Computed values

CH3N(C)CH2CNCH2(a) → CH3N(C)CH2CNCH(a) + H(a) on the Ni(111) facet was studied in RPBE//rev-vdW-DF2, where its forward activation barrier from the adsorbed reactant equals 0.59 eV.
N at the Σ5 (210)[001] symmetric tilt grain boundary in fcc Cu (1.17 solute atoms per nm²) was studied in DFT (PBEsol) (remark: the same calculation in r2SCAN missed its lab check), where its E_seg at the most stable site (reference: most stable site in bulk Cu, negative = bound) equals -0.75 eV.
Within ωB97X-D3(BJ), gaseous SnF(OH)3⁺ (doublet, cation of: fluorotrihydroxotin) is found to have a zero-point vibrational energy (ZPVE) of 1.135 eV, a lowest harmonic vibrational frequency of 113 cm⁻¹ and a maximum harmonic vibrational wavenumber of 3812 cm⁻¹.
an N dangling bond (backed by two Si) near the interface of SiO2 on Si3N4 (model 2) (z = 1.2 Å into amorphous Si3N4, with z = 0 at interface 2) was studied in HISS (remark: one site in one model; shallow levels aren't counted), where its preferred charge state for a Fermi level at the valence band top of amorphous Si3N4 equals 1 e and its stable charge state at the CBM of amorphous Si3N4 equals -1 e.
the gas-phase dissociative ionization e⁻ + Ti(NMe2)2(OH) → Ti(NMe2)2 + OH⁺ + 2 e⁻ was studied in PBE0-D3(BJ)//ωB97X-D3(BJ) (remark: not checked against measurements), where its 0 K thermochemical threshold energy equals 18.06 eV.
bilayer BN (0° twist, sliding from Ab Bc to Ab Ca) (at 0.5 GPa vertical pressure, sites listed from the bottom up, capitals for anions) was studied in r2SCAN+rVV10 (remark: not checked against measurements), where its shear domain wall energy γDW from the Frenkel-Kontorova model equals 0.805 eV/nm, its line energy of a tensile domain wall in the Frenkel-Kontorova model equals 1.282 eV/nm and its tensile soliton width (Frenkel-Kontorova model) equals 10.17 nm.
SiH3CH3/TiSi(210) (Si termination, lattice parameters b < c < a) was studied in r2SCAN+rVV10//rev-vdW-DF2 (remark: the same calculation in rev-vdW-DF2 missed its lab check), where its binding energy to the surface (negative if bound) equals -1.23 eV and its E_f [CH4(g)/SiH4(g)/H2(g) reference] equals -0.97 eV.
One H2 molecule in Si32P4O74 model of phosphosilicate glass with one phosphorus atom per eight silicon atoms (bottleneck geometry for a single cell: centre to nearest atom of the empty glass 2.29 Å, ring composition 9 Si, 1 P and 10 O, shortest guest–glass separation H···O 2.24 Å) was studied in rev-vdW-DF2 on r2SCAN+rVV10 geometries (remark: not checked against measurements; the glass is a bond-switching model), where its activation energy for permeation, from the gas phase to the top of the easiest path through the glass equals 0.33 eV and its diffusion energy barrier ΔE_diff (top of the easiest pathway through the glass, with the lowest-energy site as zero) equals 0.50 eV.
Within r2SCAN ΔSCF on r2SCAN+rVV10 geometries, a C atom (in C5H5; bonded to H and 2 C, and to W of the surface; C-C 1.47 to 1.49 Å, C-surface W 2.14 Å; one of 2 alike) of the adsorbed product of the step RuCp2 → Ru(C5H5)* + C5H5* on clean W(110) surface (coverage 0.88 × 10¹⁴ cm⁻²) (remark: not checked against measurements; the product may have lower forms) is found to have a C 1s XPS chemical shift vs. C bonded to H, 2 C and Ru in RuCp2 vapor with the work function of the adsorbate-free surface added of -1.54 eV, an initial-state part of the C 1s shift (relative to C bonded to H, 2 C and Ru in gaseous RuCp2, after adding the adsorbate-free surface's work function) of 0.95 eV and a final-state (screening) part of the C 1s shift (relative to C bonded to H, 2 C and Ru in gaseous RuCp2, after adding the adsorbate-free surface's work function) of -2.49 eV.
the gas-phase dissociative electron attachment e⁻ + TaCl4(SMe) → TaCl4⁻ + SMe was studied in PBE0-D3(BJ)//ωB97X-D3(BJ) (remark: not checked against measurements; a ground state's spin is unsure), where its 0 K thermochemical threshold energy equals 0.95 eV.
Within rev-vdW-DF2 on r2SCAN+rVV10 geometries, Y adatom on free-standing 1T-phase PtSe2 monolayer with a single Pt monovacancy (remark: the same calculation in r2SCAN+rVV10 missed its lab check; the atom pulls one of the sheet's from its place; a much deeper state that heals the lattice may be missing; a lower state that displaces an atom of the sheet isn't counted) is found to have an Eb at the lowest-energy site, relative to the free atom (positive = bound) of 8.57 eV and a ΔE at the most stable site, relative to an adatom on the defect-free sheet of -4.29 eV.
the gas-phase dissociation V(NEtMe)3 → V(NEtMe)2 + NEtMe was studied in ωB97M-V//ωB97X-D3(BJ) (remark: not checked against measurements), where its BDE(0 K) equals 2.99 eV.
The band of the Si-H stretch of SiH2 bonded to two Si (2 modes per cell) at the reacting site before the step Si2H5* → SiH* + SiH4(g) (at two bonded surface atoms (Si-Si2H5 and Si-H)) on otherwise H-saturated Si(110) surface (1.3 nm² surface cell) was studied in r2SCAN+rVV10, where its lowest harmonic frequency in the band equals 2186 cm⁻¹ and its ω_harm (highest mode of the band) equals 2211 cm⁻¹.
Within hybrid DFT (HSE06), In on Hf's site next to a vacancy of O in monoclinic HfO2 (P21/c) (charge 0, spin 1/2, on the O site with 3 Hf at a mean 2.08 Å, about C1 symmetry, nucleus: Hf with 6 O at 1.99 to 2.22 Å, 3.26 Å from the atom with the most spin) (remark: this charge is never the stable one; the isotropic part lacks core polarization) is found to have a ¹⁷⁷Hf HFC principal value Aii (lowest in magnitude) of 50.7 MHz, a principal component of A(¹⁷⁷Hf) with the second-largest magnitude of 51.3 MHz and a ¹⁷⁷Hf A-tensor eigenvalue of largest magnitude of 67.1 MHz.
an unsupported orthorhombic SnO2(100) film (α-PbO2 type, Pbcn, 8 cation layers) (indices defined for lattice constants 4.7, 5.7, 5.2 Å, nothing adsorbed) was studied in r2SCAN+rVV10 (remark: not checked against measurements), where its mean Bader charge of the cations in cation layer 1, counted inward from the surface and averaged over the two faces equals 2.44 e, its mean Bader charge of the cations in cation layer 2, counted inward from the surface and averaged over the two faces equals 2.59 e, its mean Bader charge of the cations in cation layer 3, counted inward from the surface and averaged over the two faces equals 2.60 e and its mean Bader charge of the cations in cation layer 4, counted inward from the surface and averaged over the two faces equals 2.60 e.
Within RPBE, a single Ru adatom on the hcp Ru (11-20) surface (ideal bulk termination) (remark: the same calculation in r2SCAN missed its lab check; uses lower magnetic states in which it wasn't relaxed; this ideal face wouldn't be stable in equilibrium) is found to have a migration energy along [001] of 0.75 eV and a migration barrier across [001] of 1.27 eV.
ZrCl4 adsorbed on amorphous SiO2 with 4.1 OH per nm² (1.45 nm² cell) was studied in rev-vdW-DF2//r2SCAN+rVV10 (remark: not checked against measurements; one patch of a glass that a learned potential made; the slab has a lower form), where its E_ads of the molecule (negative = bound) equals -1.04 eV.
Within ωB97M-V//ωB97X-D3(BJ), the abstraction Hf(CH3O)4(g) + H(g) → Hf(CH3O)3(HCHO)(g) + H2(g) (remark: this method missed its lab check on activation energies) is found to have a ΔH‡(298 K) relative to separated reactants on the doublet surface of 20.3 kJ mol⁻¹.
the Si(NH2)(NHSiH3)3 + H3PO4 reaction leading to NH3 + Si(NHSiH3)3(OP(O)(OH)2) in an aqueous medium (pure water as a continuum only, non-dissociated solutes at 1 mol/L) was studied in r2SCAN-D4/SMD//B3LYP-D4 (remark: checked against only a few measurements), where its G(products) − G(reactants) at 25 °C equals -41.0 kJ mol⁻¹.
Within optB88-vdW//rev-vdW-DF2, SiHBr3/HfSi(210) (Si termination, lattice parameters b < c < a) (remark: the same calculation in rev-vdW-DF2 missed its lab check; some starts fell apart, so it may be short-lived) is found to have a binding energy to the surface (negative if bound) of -2.04 eV and an E_f [HBr(g)/SiH4(g)/H2(g) reference] of -4.40 eV.
Within RPBE, interstitial C (C_i) diffusion in Co (Fm-3m, cubic) (ferromagnetic state, highest-energy saddle for three-dimensional migration, C–Co coordination number 6) is found to have a vibrational quantum of C for the lower of two modes orthogonal to the reaction coordinate (rigid host) of 34 meV and a ħω of C (stiffer of two modes perpendicular to the path, fixed host) of 120 meV.
A Ga atom (with a share of the trapped electrons; neighbours O at 1.86, 1.93 and 1.95 Å; nearest metal Ga at 2.50 Å; 1.68 Å from the defect) at an O vacancy (charge 0; the missing O was bonded to 2 Ga and 1 Zn; nearest metals Ga at 1.3 Å, Ga at 1.7 Å, Zn at 2.3 Å, Ga at 3.1 Å and Zn at 3.1 Å) in a-In–Ga–Zn–O with cation ratio In:Ga:Zn = 1:3:6 was studied in LAK on r2SCAN geometries (remark: such values missed their lab check; a learned potential made the glass), where its C_Q (e²qQ/h) of ⁷¹Ga equals -25.0 MHz and its electric field gradient asymmetry parameter equals 0.17.
Within HSE06 on r2SCAN+rVV10 geometries, monoclinic ZrO2, space group P21/c, doped with gallium (6.25% of cation sites) and containing 1.56% compensating oxygen vacancies (Zr30Ga2O63 SQS supercell, one configuration, matched to the polar phase's (001) plane at +1% biaxial strain, own lowest-energy orientation) (remark: not checked against measurements) is found to have a calculated E_gap (counting any defect levels) of 5.25 eV.
A Zn atom (bonded to 3 O; to 4 O without the defect; 1.71 Å from the defect) at an O vacancy (charge 0; the missing O was bonded to 1 In and 3 Zn; nearest metals Zn at 1.6 Å, Zn at 1.7 Å, In at 2.2 Å, Zn at 2.6 Å and Zn at 3.1 Å) in indium zinc oxide (amorphous, 1 In per 5 Zn) was studied in HSE06 on r2SCAN geometries (remark: such values missed their lab check; a learned potential made the glass), where its ⁶⁷Zn quadrupole coupling C_Q (eQV_zz/h) equals -21.1 MHz.